Simulation summary

Ir(111) (clean surface), ordered monolayer of the carboxylic acid C7HF5O2 (R-COOH → RCOO* + ½ H2, R = pentafluorophenyl), packing density 2.62 molecules/nm², 1 per supercell | r2SCAN+rVV10 on rev-vdW-DF2 geometries (remark: this kind of calculation missed its lab check; such changes were mostly too negative) | work function shift relative to the uncoated surface: -0.49 eV
bare SnO2(110) in the rutile structure, ordered monolayer of the sulfonic acid C4H10O3S (R-SO3H → RSO3* + H*, R = butyl, H* on a surface anion), packing density 4.66 molecules/nm², 2 per supercell | rev-vdW-DF2 (remark: this kind of calculation missed its lab check; sensitive to the slab's thickness; such changes were mostly too negative; not every molecule is bonded to the surface) | vacuum level shift ΔE_vac on coating, excluding band bending: -0.65 eV
bare α-Al2O3(1-102), ordered monolayer of the thiol C18H38S (R-SH → RS* + H*, R = octadecyl, H* on a surface anion), 4.11 molecules per nm², 1 per cell | BEEF-vdW on rev-vdW-DF2 geometries (remark: this kind of calculation missed its lab check; such changes were mostly too negative) | vacuum level shift ΔE_vac on coating, excluding band bending: 0.32 eV